{"compound": "alpha-quartz SiO2", "system": "B_Si–Al_Si complex, charge -1, spin 1/2, about C1 symmetry, nucleus: Si with 4 O at 1.59 to 1.63 Å, 3.24 Å from the atom with the most spin", "method": "HSE06", "remark": "HSE06, which gave the structure, may spread the hole too far; the isotropic part lacks core polarization", "²⁹Si isotropic hyperfine coupling constant [MHz]": 2.27, "b(²⁹Si) (A∥ = a + 2b) [MHz]": -0.41}
{"compound": "clean Ru(0001)", "system": "surface Ru atom (bonded to 9 Ru, and to Ga and Cl of the adsorbate; 0.1 Å above the adsorbate-free surface's top heavy atom; one of 3 alike) beside intact adsorbed GaCl3, coverage = 0.99/nm2", "method": "r2SCAN+rVV10", "remark": "at best metastable, as a reacted form is lower", "smallest bond length d(Ru–Ru) [Å]": 2.60, "longest Ru–Ru bond length [Å]": 2.90, "surface–adsorbate Ru–Ga bond length [Å]": 2.55, "surface–adsorbate Ru–Cl bond length [Å]": 2.63}